Relaxed structures from a DFT study of a Si vacancy near the interface of SiO2 on 4H-SiC(1-100)

They can include metastable forms and reference structures, such as a clean host or a free molecule. Learned potentials proposed many of the starting structures, and made any amorphous part.

A periodic cell (C160H8O138Si223, charge -3, net moment 1 μB), relaxed in HSE06:
529
Lattice="12.3112 10.0772 0 -12.3112 10.0772 0 -0.1149 0.7693 25.09" pbc="T T T"
Si -4.682 5.161 0.208
Si 4.524 5.263 0.195
C -4.543 7.059 0.211
C 7.768 7.067 0.209
C -7.698 7.188 0.167
C 1.487 7.197 0.249
C 4.608 7.196 0.168
H -9.279 10.005 0.197
H 3.045 10.054 0.19
Si -4.704 15.233 0.216
Si 4.531 15.358 0.19
Si 1.491 5.302 0.327
Si 1.476 15.363 0.335
C 1.491 17.246 0.255
Si -1.558 5.143 0.375
C -1.567 7.035 0.382
Si -1.573 15.211 0.383
C -1.566 17.104 0.384
Si 3.06 2.754 1.103
C -3.157 4.533 1.145
Si -6.137 7.781 1.07
Si 3.055 7.768 1.147
Si 6.171 7.764 1.074
Si -6.26 12.741 1.148
Si 3.031 12.855 1.141
C -6.242 14.65 1.056
C -3.163 14.61 1.148
C 6.077 14.647 1.063
Si -0.009 2.642 1.171
Si -3.123 2.689 1.246
C -0.008 4.533 1.18
C 3.028 4.677 1.176
Si 9.214 7.745 1.216
Si -9.252 7.754 1.153
Si -3.095 7.758 1.214
Si -0.028 7.761 1.199
C -9.278 9.595 1.215
C -6.128 9.641 1.168
C -3.108 9.647 1.205
C -0.071 9.64 1.217
C 3.049 9.64 1.206
C 9.192 9.645 1.203
C 6.17 9.655 1.176
Si -0.02 12.721 1.184
Si 6.098 12.762 1.156
C -0.01 14.606 1.192
C 3.038 14.748 1.195
Si -0.029 17.831 1.201
C -0.079 19.706 1.211
Si -3.146 12.759 1.257
C -7.793 12.099 1.772
C 1.522 2.077 2.022
Si -7.728 10.336 2.01
Si 4.596 10.267 2.045
C 1.534 12.163 2.045
C 4.555 12.172 2.017
C -1.571 2.076 2.084
Si -10.799 10.268 2.052
Si -4.654 10.269 2.111
Si -1.587 10.263 2.118
Si 1.506 10.268 2.059
Si 7.664 10.26 2.108
Si 10.726 10.259 2.113
C -4.682 12.155 2.087
C -1.563 12.156 2.091
C 7.634 12.158 2.081
C 6.178 7.122 2.847
Si -6.198 5.217 2.885
Si -3.125 5.208 2.928
Si 6.065 5.183 2.906
C -6.157 7.107 2.861
C 3.029 7.154 2.908
Si -3.148 15.273 2.936
C 3.06 17.199 2.933
Si -0.014 5.197 2.955
Si 3.09 5.232 2.958
C -3.1 7.097 2.959
C -0.028 7.1 2.952
Si -0.029 15.272 2.963
Si 3.05 15.323 2.961
C -3.094 17.177 2.962
C -0.02 17.17 2.955
Si -1.564 2.701 3.841
Si 1.54 2.715 3.788
C -4.665 4.587 3.81
C -1.58 4.588 3.821
C 1.516 4.599 3.838
C 4.58 4.77 3.813
Si -4.645 7.739 3.815
Si -1.562 7.732 3.841
Si 1.52 7.745 3.82
Si 4.607 7.687 3.788
Si 7.663 7.726 3.811
Si -7.699 7.769 3.785
C -10.806 9.617 3.826
C -7.701 9.637 3.8
C 1.501 9.638 3.837
C 4.599 9.618 3.817
Si 1.521 12.778 3.827
Si 4.577 12.78 3.806
Si 7.654 12.778 3.838
C -4.67 14.663 3.812
C -1.579 14.666 3.826
C 4.591 14.668 3.813
Si -1.56 17.803 3.843
Si 1.52 17.82 3.827
C -4.638 9.602 3.852
C -1.573 9.618 3.87
C 7.676 9.622 3.861
C 10.742 9.616 3.866
Si -4.712 12.759 3.859
Si -1.564 12.777 3.85
C 1.517 14.667 3.851
Si -0.014 0.187 4.718
C -0.03 2.082 4.706
Si 3.056 10.249 4.701
Si -9.236 10.252 4.687
Si -6.179 10.31 4.715
Si -3.122 10.272 4.733
Si -0.03 10.262 4.727
Si 6.123 10.25 4.71
Si 9.209 10.256 4.738
C 6.115 12.149 4.697
C -3.081 12.161 4.719
C -0.014 12.158 4.719
C 3.053 12.151 4.706
C 9.202 12.154 4.723
C -9.429 12.077 4.8
C -6.057 12.08 4.8
Si 4.598 5.208 5.535
Si -4.649 5.225 5.587
Si -1.566 5.223 5.595
Si 1.524 5.218 5.605
C -7.709 7.113 5.576
C -4.642 7.111 5.596
C -1.563 7.113 5.616
C 1.517 7.12 5.611
C 4.6 7.139 5.611
C 7.668 7.116 5.595
Si -4.667 15.289 5.579
Si -1.58 15.296 5.599
Si 1.507 15.3 5.62
Si 4.592 15.303 5.583
C -1.561 17.19 5.618
C 1.516 17.191 5.615
Si -6.177 12.761 6.422
Si -0.019 2.703 6.473
C -3.103 4.592 6.483
C -0.037 4.595 6.496
C 3.059 4.599 6.499
Si -9.244 7.739 6.48
Si -6.178 7.747 6.473
Si -3.106 7.748 6.485
Si -0.024 7.739 6.496
Si 3.069 7.74 6.482
Si 6.129 7.742 6.475
C -9.256 9.614 6.484
C -6.183 9.61 6.494
C -3.102 9.632 6.508
C -0.031 9.628 6.504
C 3.044 9.634 6.487
C 6.139 9.635 6.489
C 9.219 9.629 6.509
Si -9.239 12.791 6.467
Si -3.114 12.774 6.487
Si -0.037 12.781 6.485
Si 3.045 12.777 6.47
Si 6.128 12.776 6.457
Si 9.216 12.781 6.489
C -6.189 14.666 6.472
C -3.107 14.671 6.487
C -0.042 14.671 6.503
C 3.056 14.667 6.498
C 6.123 14.662 6.467
Si -3.108 17.814 6.485
Si -0.027 17.819 6.499
C -0.023 19.706 6.499
Si -7.714 10.258 7.343
Si 4.591 10.255 7.348
C -7.713 12.149 7.34
C 4.591 12.152 7.328
C -1.554 2.087 7.394
C 1.501 2.08 7.37
Si -10.79 10.265 7.362
Si -4.651 10.278 7.36
Si -1.566 10.267 7.389
Si 1.506 10.261 7.37
Si 7.676 10.262 7.366
Si 10.76 10.265 7.388
C -4.633 12.163 7.399
C -1.558 12.165 7.402
C 1.498 12.156 7.361
C 7.669 12.156 7.353
C -6.165 7.107 8.249
Si -6.186 15.293 8.216
Si 6.125 15.299 8.229
Si -3.099 5.228 8.254
Si -0.044 5.222 8.271
Si 3.06 5.219 8.267
C -3.1 7.12 8.268
C -0.037 7.117 8.289
C 3.061 7.117 8.278
C 6.149 7.115 8.253
Si -3.106 15.3 8.255
Si -0.051 15.301 8.277
Si 3.056 15.297 8.278
C -3.098 17.197 8.27
C -0.035 17.194 8.29
C 3.065 17.187 8.274
Si 1.491 2.696 9.121
C -4.652 4.592 9.094
C 1.491 4.587 9.149
Si -7.685 7.733 9.136
Si 1.515 7.739 9.146
Si 4.625 7.726 9.135
Si 7.676 7.744 9.145
Si -4.636 7.751 9.144
C -7.713 9.613 9.125
C -4.628 9.633 9.146
C 4.598 9.614 9.121
C 7.685 9.632 9.143
Si -7.711 12.778 9.069
Si -4.637 12.785 9.129
Si 1.487 12.772 9.12
Si 4.596 12.779 9.071
Si 7.668 12.783 9.112
C -4.652 14.674 9.105
C 1.49 14.662 9.149
Si 1.517 17.82 9.146
Si -1.554 2.711 9.175
C -1.582 4.604 9.207
C 4.611 4.593 9.169
Si -1.58 7.748 9.175
C -10.806 9.627 9.154
C -1.554 9.637 9.177
C 1.501 9.628 9.156
C 10.761 9.636 9.174
Si -1.56 12.788 9.181
C -1.583 14.682 9.214
C 4.611 14.666 9.166
Si -1.579 17.824 9.176
C -9.256 12.122 9.912
C 3.055 12.121 9.906
Si -9.246 10.227 9.998
Si 3.061 10.223 9.998
Si -6.179 10.265 9.984
Si -3.095 10.276 10.04
Si 6.132 10.261 9.981
Si 9.221 10.273 10.034
C -6.197 12.146 9.965
C 6.113 12.145 9.951
C -3.105 12.158 10.039
C 9.2 12.156 10.014
C -0.013 2.096 10.108
Si -0.023 10.269 10.077
C -0.011 12.173 10.108
Si -0.018 20.347 10.074
Si -4.66 5.235 10.832
Si -4.66 15.311 10.837
Si 1.483 5.234 10.904
C -7.643 7.111 10.929
C -4.629 7.133 10.935
C 1.517 7.125 10.931
C 4.667 7.113 10.931
C 7.684 7.135 10.938
Si 1.482 15.311 10.907
C 1.519 17.201 10.93
Si 4.65 5.217 10.966
Si -1.594 5.256 11.005
C -1.601 7.15 10.989
Si -1.597 15.333 11.012
Si 4.65 15.297 10.968
C -1.599 17.228 10.991
Si -9.275 12.776 11.598
Si 3.037 12.775 11.595
C 3.033 4.587 11.736
Si -6.24 12.753 11.703
Si 6.071 12.752 11.695
C 3.035 14.662 11.733
C -3.191 4.564 11.774
Si 3.111 7.693 11.764
Si -6.133 7.806 11.823
Si -0.031 7.76 11.8
Si 6.177 7.804 11.822
C -9.235 9.567 11.79
C 3.076 9.567 11.787
C -6.171 9.679 11.758
C -3.088 9.696 11.836
C 6.141 9.679 11.752
C 9.224 9.697 11.83
Si -3.097 12.765 11.796
Si 9.211 12.763 11.778
C -3.191 14.644 11.787
C 6.209 14.625 11.846
Si -0.029 17.837 11.8
Si 3.112 17.773 11.764
Si -0.013 2.751 11.912
C -0.047 4.647 11.918
Si -3.137 7.82 11.865
C -0.018 9.624 11.882
Si -0.012 12.827 11.914
C -6.103 14.627 11.852
C -0.045 14.724 11.924
Si -3.136 17.898 11.864
C -0.017 19.702 11.88
C 1.615 2.053 12.646
Si -7.718 10.281 12.639
Si 4.594 10.28 12.634
C 1.618 12.128 12.643
C -7.796 12.171 12.585
C -4.706 12.202 12.636
C 4.518 12.17 12.577
C 7.605 12.201 12.623
C -1.576 2.088 12.706
Si -10.739 10.225 12.675
Si 1.572 10.222 12.675
Si -4.662 10.336 12.66
Si 7.651 10.335 12.653
C -1.569 12.166 12.718
Si -1.548 10.293 12.783
Si 10.764 10.294 12.777
O -3.614 4.94 13.13
O -3.617 15.022 13.143
O 3.273 6.924 13.223
O 3.279 16.999 13.221
O -0.08 7.1 13.304
O -0.073 17.177 13.305
Si 2.98 5.333 13.431
Si 2.986 15.41 13.43
O -5.923 7.508 13.458
O 6.386 7.514 13.457
O -3.338 7.569 13.502
Si -5.16 14.523 13.504
Si 7.156 14.521 13.499
O -3.337 17.652 13.501
Si 0.077 5.504 13.596
Si 0.083 15.582 13.603
H -1.646 2.477 13.729
H -1.626 12.55 13.744
O 2.119 2.523 13.931
O 2.124 12.6 13.927
O -4.996 12.915 13.876
O 7.318 12.912 13.864
H -7.682 9.834 14.047
H 4.633 9.835 14.042
Si -8.554 12.859 14.108
Si 3.763 12.857 14.103
O 1.555 5.247 14.18
O -10.585 9.729 14.215
O -4.699 9.732 14.18
O 1.731 9.725 14.214
O 7.613 9.737 14.174
O 1.564 15.323 14.181
O 3.988 4.406 14.317
Si -4.651 8.107 14.322
Si 7.659 8.111 14.32
O 3.997 14.481 14.312
O -1.488 9.838 14.364
O 10.821 9.84 14.359
O -5.67 5.114 14.844
O -0.93 5.088 14.792
O -5.688 15.196 14.842
O -0.911 15.173 14.811
O -8.121 12.174 15.481
O 4.192 12.171 15.477
O 2.796 7.755 15.745
Si 1.767 9.014 15.656
O 2.791 17.833 15.74
Si 1.763 19.093 15.655
O -4.648 7.839 15.921
O 7.66 7.843 15.917
Si -1.121 9.428 15.888
Si -1.124 19.505 15.883
O 0.242 8.544 15.962
O 0.239 18.621 15.96
Si -0.983 4.687 16.353
O -7.236 6.423 16.438
Si -0.965 14.768 16.372
Si -6.206 15.247 16.363
Si 6.105 15.25 16.359
O -1.3 3.104 16.45
O 5.081 6.425 16.455
O -1.283 13.184 16.46
O -2.348 8.696 16.612
O -2.348 18.766 16.605
O -10.022 10.109 16.744
O 2.293 10.109 16.742
Si -8.321 7.541 16.82
Si 3.994 7.541 16.828
O -0.793 10.71 16.796
O 11.511 10.71 16.791
Si -8.119 12.93 16.909
Si 4.198 12.927 16.905
O 5.482 13.878 16.947
O -6.834 13.881 16.957
O 2.947 3.863 17.099
O 0.441 4.937 17.119
O -2.194 5.451 17.08
O -7.681 9.039 17.075
O 4.633 9.039 17.08
O 2.955 13.938 17.105
O -2.177 15.532 17.097
O -4.897 5.287 17.248
Si -3.801 8.366 17.236
Si 8.51 8.364 17.232
O 0.454 15.011 17.151
O -4.88 15.35 17.23
Si -0.622 2.047 17.468
Si -0.61 12.122 17.477
O 0.926 2.44 17.708
Si -8.713 10.16 17.707
Si 3.601 10.16 17.709
O 0.939 12.508 17.719
Si 1.521 3.942 17.832
O -8.127 11.659 17.918
O 4.191 11.657 17.916
Si 1.536 14.008 17.851
Si -3.522 5.54 18.001
O -4.53 9.644 17.972
O 7.79 9.646 17.968
Si -3.517 15.613 18.001
O 3.268 7.126 18.218
O 3.268 17.199 18.21
O -3.633 7.148 18.327
O -3.64 17.222 18.322
O -1.284 2.152 18.927
O -1.271 12.23 18.935
O -3.446 4.37 19.137
O -3.446 14.445 19.136
O -9.105 9.609 19.178
O 3.203 9.614 19.18
O 1.785 4.367 19.359
O 1.815 14.41 19.386
Si -4.305 10.215 19.513
Si 8.016 10.209 19.511
Si -8.963 8.032 19.552
Si 3.341 8.036 19.56
O -2.735 9.816 19.647
O 9.585 9.799 19.648
O -4.439 11.878 19.783
O 7.881 11.873 19.781
O -7.485 7.784 20.134
O 4.816 7.792 20.151
O -0.613 8.208 20.335
Si -3.775 13.345 20.318
Si 8.541 13.342 20.314
O -0.598 18.274 20.364
Si -1.039 2.191 20.53
O 2.077 7.642 20.451
O -5.311 9.325 20.474
O 7.003 9.326 20.469
Si -1.042 12.264 20.54
O 2.091 17.713 20.453
Si -1.647 9.398 20.766
Si -1.635 19.473 20.771
Si 1.188 4.391 20.864
Si 1.209 14.435 20.887
O 0.179 3.131 20.993
O 0.366 5.788 21.025
O 11.526 10.754 21.048
O 0.184 13.193 21.014
O 0.409 15.843 21.047
O -2.419 2.818 21.084
Si 0.607 7.391 21.068
Si -6.213 8.081 21.086
Si 6.101 8.082 21.087
O -0.794 10.751 21.06
O -2.421 12.897 21.084
Si 0.629 17.45 21.081
O 6.924 6.693 21.25
O -5.391 6.689 21.258
O -4.544 14.284 21.422
O 7.765 14.276 21.423
O 2.412 4.225 21.92
O -2.63 8.964 21.956
O 9.694 8.977 21.967
O 2.43 14.231 21.959
Si -4.52 5.658 22.178
Si -4.518 15.742 22.178
O -3.078 6.429 22.339
O -3.073 16.517 22.331
O -6.857 8.355 22.526
O 5.479 8.372 22.533
O 0.618 7.956 22.56
O 0.655 17.984 22.584
Si -2.938 7.883 23.087
O 2.937 8.977 23.129
Si -2.929 17.963 23.089
O -9.373 9.004 23.153
Si 2.702 4.562 23.492
Si 2.74 14.587 23.517
Si 4.469 8.934 23.648
Si -7.832 8.96 23.65
O -4.99 5.463 23.724
Si 1.409 8.807 23.67
O -11.571 10.296 23.7
O 0.778 10.322 23.708
O -7.307 10.506 23.75
O -4.983 15.563 23.719
Si 1.413 18.879 23.682
O 4.074 5.438 23.752
O 4.966 10.501 23.756
O 4.089 15.496 23.766
O 1.434 5.513 23.879
O -4.317 8.203 23.914
O 8.012 8.23 23.921
O -4.625 10.929 23.872
O -1.803 10.938 23.915
O 10.478 10.931 23.913
O 7.641 10.974 23.883
O 1.452 15.492 23.922
H -1.641 5.504 24.051
O -1.668 8.107 24.063
H -1.628 15.574 24.058
O -1.653 18.172 24.064
O 2.721 3.304 24.512
Si -0.345 1.03 24.594
Si -0.323 11.117 24.598
Si -6.099 11.213 24.581
Si 6.168 11.194 24.584
Si -3.227 11.275 24.634
Si 9.062 11.275 24.633
O 2.86 13.338 24.579
O -6.176 12.826 24.71
O -0.136 2.647 24.778
O -0.085 12.733 24.79
O 5.96 12.804 24.763
O -3.197 12.892 24.841
O 9.072 12.896 24.834
